CF$_3$I on the hydroxylated (0001) face of alpha-phase Al$_2$O$_3$ bearing 15.3 bridging OH nm⁻², undissociated, 0.73 molecules/nm² by r²SCAN+rVV10 -> shortest adsorbate–surface I–O distance 2.70 Å, largest change in I–C bond distance upon adsorption 0.019 Å, largest change in C–F bond distance upon adsorption 0.008 Å